First-principles data

With ωB97M-V//ωB97X-D3(BJ), we obtain for the gas-phase protolysis Cu(dmap)2 + N2H4 → Cu(NH2NH)(dmap) + Hdmap (Hdmap: 1-dimethylamino-2-propanol, dmap: 1-dimethylamino-2-propoxide) (remark: this method missed its lab check on transition metals' reaction enthalpies) a reaction enthalpy at 298 K of 97.0 kJ/mol, a Gibbs energy of reaction at 100 °C and 1 bar of 78.6 kJ/mol, a Gibbs energy of reaction at 200 °C and 1 bar of 73.6 kJ/mol, a Gibbs energy of reaction at 300 °C and 1 bar of 68.5 kJ/mol and a Gibbs energy of reaction at 400 °C and 1 bar of 63.4 kJ/mol. With r2SCAN+rVV10, we obtain for a C atom (in C5HF6O2; bonded to 3 F and C; one of 2 alike) of reacted hexafluoroacetylacetone (enol) (split into C5HF6O2 (on Hf) and H (on O)) on aminated monoclinic HfO2(001), with 3.8 bridging NH2 and 3.8 bridging OH per nm² (coverage 0.95 per nm²) (remark: the surface is metastable, as it has a lower form; other products may be lower) a bond length C-F of 1.34 Å, a bond length C-C of 1.54 Å and a height above the adsorbate-free surface's top heavy atom of 4.3 Å. Calculations on the reaction Al* + F* + Si(CH3)3(OCH3)(g) → Al(OCH3)* + SiF(CH3)3(g) at a top Al atom (originally bonded to 3 N and 3 F) on AlN(0001) with 75 % F coverage relative to top-layer Al (cell area 1.33 nm²) with ωB97M-V//r2SCAN+rVV10 (remark: not checked against measurements; the polar slab has an unscreened field) yield a reaction energy of the ligand's uptake of -0.63 eV. Calculations on a surface Ta atom (bonded to H and 3 N, and to O of the adsorbate; level with the adsorbate-free surface's top heavy atom) beside reacted hexafluoroacetylacetone (enol) (split into C5HF6O2 (on Ta) and H (on Ta)) on bare θ-TaN(0001), ending in Ta (adsorbate coverage of 1.12 per nm²) with r2SCAN ΔSCF on r2SCAN+rVV10 geometries (remark: its lab check passed, but had no case like this; the surface is metastable, as it has a lower form; other products may be lower) yield a core-level Ta 4f7/2 binding-energy shift (relative to the substrate's own line) of -0.39 eV, an initial-state part of the Ta 4f7/2 shift (relative to the substrate's own line) of 0.04 eV and a final-state (screening) part of the Ta 4f7/2 shift (relative to the substrate's own line) of -0.43 eV. Calculations on an O atom (bonded to 3 In and 1 Ga; 3.65 Å from the defect) at an O vacancy holding one H (charge +1; as H on metal; the missing O was bonded to 4 In; nearest metals In at 2.0 Å, In at 2.3 Å, In at 2.4 Å, In at 2.5 Å and In at 3.3 Å) in amorphous In-Ga-O with In:Ga = 2:1 with HSE06 on r2SCAN geometries (remark: such values missed their lab check; a learned potential made the glass; includes a lasting rearrangement of the glass) yield a quadrupole coupling C_Q of ¹⁷O of -2.59 MHz. With r²SCAN, we obtain for substitutional rhenium on the tellurium site in paratellurite (tellurium dioxide) (remark: this charge state isn't settled) a distance from the Re atom to its nearest neighbour, O (charge -3) of 1.74 Å and a displacement of the Re atom from the lattice site (charge -3) of 0.53 Å. With r2SCAN+rVV10, we obtain for single Li atom on freestanding 1H-MoSe2 monolayer with one Se vacancy in the top Se layer (as adsorbed, incident from above) a shortest Li-Se distance of 2.87 Å. Calculations on a Si atom (in ClHSi; bonded to H and Cl, and to 3 Co of the surface) of reacted SiH3Cl (split into ClH2Si (on Co) and H (on Co)) on bare Co(0001) (coverage 1.19 per nm²) with r2SCAN ΔSCF on r2SCAN+rVV10 geometries (remark: its lab check passed, but had no case like this; other products may be lower) yield a core-level Si 2p3/2 binding energy (from the Fermi level, calibrated to one measured line) of 100.33 eV. With HSE06, we obtain for a defect pair of substitutional magnesium on the gallium site and a vacancy on the gallium sublattice in zinc-blende gallium phosphide (F-43m, No. 216) (energetically preferred configuration in each charge state) (remark: the pair may not be bound; not checked against measurements) a change in formation energy at a hydrostatic volume change of -1.5% (charge -3, Fermi level at the valence band top) of -69 meV, a change in formation energy at a hydrostatic volume change of +1.5% (charge -3, Fermi level at the valence band top) of 24 meV, a change in formation energy at -2% biaxial strain in the (001) plane in the most favourable orientation (charge -3, Fermi level at the valence band top) of -524 meV, a change in formation energy at +2% biaxial strain in the (001) plane in the most favourable orientation (charge -3, Fermi level at the valence band top) of -461 meV, a change in formation energy at -1% strain under uniaxial stress along [110] in the most favourable orientation (charge -3, Fermi level at the valence band top) of -294 meV and a change in formation energy at +1% strain under uniaxial stress along [110] in the most favourable orientation (charge -3, Fermi level at the valence band top) of -113 meV. Calculations on one V atom on suspended single-layer 1H-WS2 with one O substituting for S on the upper side with HSE06+rVV10 on r2SCAN+rVV10 geometries (remark: the same calculation in r2SCAN+rVV10 missed its lab check) yield a binding energy (at its deepest site, against the free atom, positive if bound) of 2.05 eV, an energy relative to the free atom (at the transition state for passing through) of 1.91 eV, an energy relative to an adatom on the pristine sheet (at its deepest site) of -0.53 eV and an energy relative to an adatom on the pristine sheet (at the transition state for passing through) of 3.43 eV. With rev-vdW-DF2, we obtain for Mo((CH3)3CN)2Cl2 adsorbed on Mo(110) precovered with 11.4 Si per nm² (1.75 nm² cell) (remark: this method missed its lab check on clean surfaces; the surface itself rearranges; an adsorbed state may be short-lived; it may split as it lands; the clean surface was searched harder than the layer) a change in adsorption energy from the clean surface (positive if weaker) of 3.00 eV. Calculations on the aqueous reaction with reactants Si(OH)(NH2)3 and H2O2 and products NH3 and Si(OH)(NH2)2(OOH) (un-ionized molecules at 1 M in pure water, without explicit solvation) with DLPNO-CCSD(T)/CBS//B3LYP-D4 plus ωB97M-V/SMD solvation (remark: checked against only a few measurements) yield a Gibbs energy of reaction at 25 °C of -32.5 kJ/mol. With optB88-vdW//rev-vdW-DF2, we obtain for HCl* + O* → OH* + Cl* on Ni2Al3 (10-11), Al-terminated surface (remark: not checked against measurements) a reaction energy (each species adsorbed separately) of -1.46 eV. Calculations on Mo interstitial in a-ZrSiO4 (defect charge +3, energetically preferred site of each cell, arithmetic mean over cells) with r²SCAN (remark: a learned potential made the glass) yield a Bader charge of Mo of 1.94 e and a net spin moment of 3 μB. Calculations on a Ga atom (with a share of the trapped electrons; neighbours O at 1.89, 1.91 and 1.99 Å; nearest metal Zn at 2.37 Å; 4.7 Å from the defect) at interstitial H (charge -1; as a hydroxyl; nearest metals Zn at 2.4 Å, Zn at 2.5 Å, Zn at 2.6 Å, Zn at 2.6 Å and Ga at 3.2 Å) in amorphous Ga-Zn oxide (Ga:Zn = 1:2) with r²SCAN (remark: a learned potential made the glass; metals trap two of the electrons, and in HSE06 such forms are almost never as stable as charge +1; includes a lasting rearrangement of the glass) yield a gain of s electrons in the atom's sphere (relative to the same atom without the defect) of 0.15. Calculations on the ligand transfer Cl* + CH3COOH → CH3COO* + HCl, which hands CH3COO to a top Cu atom (originally bonded to 3 Cl) on (110) CuCl (cell area 1.60 nm²) with r2SCAN+rVV10 (remark: the ligand ends on another atom; the product has a lower form; the whole slab distorted, so it may not be the real surface) yield a zero-point correction to the reaction energy (from the separated reactants to the separated products) of -0.14 eV. Calculations on the band of the symmetric N-C stretch of CH3 bonded to N (2 modes per cell) at the reacting site before the step N-Hf(NH2)(NMe2)2* + NH3 → N-Hf(NH2)2(NMe2)* + HNMe2 (earlier: Hf(NMe2)4 binds at N-H and loses NMe2 as HNMe2, then NH3 replaces the grafted group's NMe2 with NH2, releasing HNMe2) on β-Si3N4(0001) with NH2 and NH coverages of 6.0 and 6.0 nm⁻² (simulation cell of 1.5 nm²) with rev-vdW-DF2 (remark: such values missed their lab check in r2SCAN+rVV10) yield a harmonic wavenumber (intensity-weighted mean) of 958 cm-1. With ωB97M-V/SMD//B3LYP-D4, we obtain for the first transition state in the aqueous oxidation of the Si-Si bond of SiH3-SiH3 (a cluster model of silicon) by HO2⁻ (no further explicit waters, etchant at 1 mol/L, multistep oxidation; at this point: Si-O forms) a Si-Si Wiberg bond order (bond to the leaving group) of 1.01, an intrinsic atomic orbital charge on the central Si of 0.39 e and an intrinsic atomic orbital charge on the leaving Si of 0.39 e. Calculations on an H atom (neighbours In at 1.75 Å (which has 5 O); nearest O at 2.40 and 2.48 Å) at interstitial H (charge -1; as H on metal; nearest metals In at 1.7 Å, Ga at 2.6 Å, In at 2.7 Å, Ga at 2.8 Å and Zn at 2.8 Å) in non-crystalline In–Ga–Zn oxide with [In]:[Ga]:[Zn] = 1:4:1 with HSE06 on r2SCAN geometries (remark: such values missed their lab check, which had only other elements; a learned potential made the glass; usually not the lowest form at this charge) yield a quadrupole coupling C_Q of ²H of 0.058 MHz and a field-gradient asymmetry η of 0.10. With r2SCAN+rVV10, we obtain for the band of the antisymmetric C-H stretch of CH3 bonded to C (one mode per cell) at the reacting site before the step Et* + H* → C2H6 (earlier: C2H6 dissociates at a bond to H) on clean (111) surface of rhodium (simulation cell of 1.0 nm²) a mean length of the stretching bonds of 1.092 Å and a Cartesian force constant between the bond's two atoms (along the bond) of 30.2 eV/Å². Calculations on neutral Si–O bond hydrolysis in Si(OSiH3)(OH)2–OH (SiO2 cluster model) in water (associative route in pure H₂O, 3 explicit waters in addition to the reactants) with LC-ωPBE-D3(BJ)/SMD//B3LYP-D4 (remark: this method missed its lab check; the change with temperature is unreliable) yield a log10 of the Eyring rate per bond in s⁻¹ (80 °C, in pure water) of -1.2 and a log10 of the Eyring rate per bond in s⁻¹ (160 °C, in pure water) of -0.4. Calculations on a defect pair of a substitutional selenium atom and a substitutional tin atom in diamond cubic silicon (net magnetization 0 μB (q = +2), 1 μB (q = +1)) with HSE06 yield a mass-weighted displacement ΔQ between the charge states (+2/+1) of 0.73 amu^½ Å and a largest displacement of an atom between the charge states (+2/+1) of 0.04 Å. With HSE06, we obtain for a defect pair of substitutional boron on the carbon site and substitutional phosphorus on the carbon site in 4H-silicon carbide (P63mc, No. 186) (4H polytype, charge +1, spin 1/2, on the quasi-cubic site of C and the quasi-cubic site of C, about C1 symmetry, nucleus: Si with 3 C at 1.87 to 1.88 Å and 1 B at 2.01 Å, 2.01 Å from the atom with the most spin) (remark: the isotropic part lacks core polarization) a principal ²⁹Si hyperfine value (smallest in size) of -14.1 MHz, a principal ²⁹Si hyperfine value (middle in size) of -15.7 MHz and a principal ²⁹Si hyperfine value (largest in size) of -85.1 MHz. Calculations on a Si dangling bond (backed by three Si, a centre of the Pb family) near the interface of SiO2 on Si0.75Ge0.25(110) strained to Si (0.7 Å into the Si0.75Ge0.25 from interface 2, total charge 0, reaction: Si-H + H2O → Si-OH + H2) with r²SCAN (remark: one path at one site in one model; the bonds that change differ from those named; the reactants have a lower arrangement; the products have a lower arrangement; only H's modes are counted, with one too many at the saddle; not checked against measurements) yield a zero-point correction to the forward barrier (with hydrogen) of -0.069 eV, a zero-point correction to the forward barrier (with deuterium) of -0.049 eV, a zero-point correction to the reverse barrier (with hydrogen) of 0.009 eV, a zero-point correction to the reverse barrier (with deuterium) of 0.007 eV, a zero-point correction to the reaction energy (with hydrogen) of -0.078 eV and a zero-point correction to the reaction energy (with deuterium) of -0.055 eV. With PBEsol ΔSCF on r2SCAN+rVV10 geometries, we obtain for an N atom (in C2H6N; bonded to 2 C, and to Si of the surface) of reacted Ta(NMe2)5 (split into C8H24N4Ta (on Co and Si) and C2H6N (on Si)) on clean Si-Co-Si trilayer-terminated CoSi2(111) (adsorbate coverage of 0.91 per nm²) (remark: not checked against measurements; other products may be lower) a core-level N 1s binding-energy shift (relative to N bonded to 2 C and Ta in gaseous Ta(NMe2)5, a mean over 5 such atoms, after adding the adsorbate-free surface's work function) of 0.34 eV. Calculations on the reactant-side complex (gas-phase protolysis, Si(CH3)(OH)3 + H2O → Si(OH)4 + CH4) (total electron spin 0) with ωB97X-D3(BJ) yield a Si-C distance (bond that the reaction breaks) of 1.85 Å, a Si-C Mayer bond order (bond that the reaction breaks) of 1.16, a H-O distance (bond that the reaction breaks) of 0.97 Å, a H-O Mayer bond order (bond that the reaction breaks) of 0.97, a Si-O distance (bond that the reaction forms) of 3.48 Å and a Si-O Mayer bond order (bond that the reaction forms) of 0.00. With HSE06, we obtain for substitutional tellurium on the oxygen site in alpha-alumina (net magnetization 0 μB (q = 0), 1 μB (q = -1)) (remark: one charge is never the lowest (negative U); one vibration describes it poorly; such values missed their lab check) a Huang Rhys factor (charge 0, from the geometry of charge -1) of 86, an effective phonon energy (charge 0, along the 0/-1 configuration coordinate) of 27 meV, an effective phonon energy (charge -1, along the 0/-1 configuration coordinate) of 30 meV and an emission width at 0 K (hole capture at charge -1) of 0.66 eV. Calculations on a defect pair of substitutional carbon on the nitrogen site and substitutional silicon on the boron site in h-boron nitride (P63/mmc, No. 194) (at the measured lattice, charge +1, spin 1/2, about Cs symmetry, nucleus: B with 2 N at 1.43 to 1.44 Å and 1 C at 1.51 Å, 1.51 Å from the atom with the most spin, mean of 2 alike) with PBEsol on HSE06 geometries yield an isotropic ¹¹B hyperfine coupling a of -15.3 MHz, an axial ¹¹B hyperfine coupling b (A∥ = a + 2b) of 2.11 MHz, a quadrupole coupling eQVzz/h of ¹¹B of 3.77 MHz and a net spin on the atom (in its Voronoi cell) of 0.027 electrons. With PBEsol, we obtain for zinc blende GaN with Zn on 37.5% of the cation sites and W on 12.5% of the cation sites (stress-free, one quasi-random Ga24Zn18W6N48 cell) (remark: not checked against measurements) a lattice constant a of 4.567 Å. Calculations on substitutional sulfur on the oxygen site in monoclinic zirconia (P21/c, No. 14) (charge +1, spin 1/2, on the O site with 3 Zr at a mean 2.09 Å, about C1 symmetry, nucleus: O with 4 Zr at 2.18 to 2.28 Å, 2.86 Å from the atom with the most spin) with HSE06 (remark: this charge is never the stable one) yield a net p spin on the atom (in its PAW sphere) of 0.036 electrons. Calculations on a defect pair of a substitutional tin atom and interstitial carbon in diamond (carbon) (charge -1, Cs symmetry, atom: the defect's C, with 3 C as neighbours) with r²SCAN (remark: the defect has a further local mode, which wasn't calculated) yield an on-site force constant (stiffest axis, with all other atoms held) of 97.2 eV/Å², an on-site force constant (middle axis, with all other atoms held) of 76.4 eV/Å² and an on-site force constant (softest axis, with all other atoms held) of 14.6 eV/Å². Calculations on an In atom (bonded to 5 O at 2.03 to 2.46 Å) in amorphous In2O3 (defect-free, quenched sample 7) with r2SCAN with semicore states (remark: such values missed their lab check, which had only other elements; a learned potential made the glass) yield a quadrupole coupling C_Q of ¹¹⁵In of 298 MHz.